Simulation summary

tetragonal Hg4BeSe5 (I-4, no. 82) / r²SCANh / enthalpy of formation -0.4 eV per atom
triclinic Ca16Mg7TiBi16 (P1, no. 1) / r²SCAN+rVV10 / enthalpy of formation -0.9 eV per atom
Ca2Au3Ga5 (Ibam) / r2SCAN meta-GGA / enthalpy of formation -0.6 eV per atom
orthorhombic ZrGa (Cmcm, no. 63) / r2SCAN meta-GGA / enthalpy of formation -0.7 eV per atom
tetragonal CaGa2Al2 (I4/mmm, no. 139) / r2SCAN meta-GGA / enthalpy of formation -0.4 eV per atom
monoclinic Ca7NiSc16Se32 (C2/m, no. 12) / HSEsol / enthalpy of formation -2.0 eV per atom
rhombohedral Zr4C3N (R-3m, no. 166) / r²SCAN+rVV10 / enthalpy of formation -1.3 eV per atom
hexagonal BaThN2 (P63/mmc, no. 194) / r²SCAN+rVV10 / enthalpy of formation -1.5 eV per atom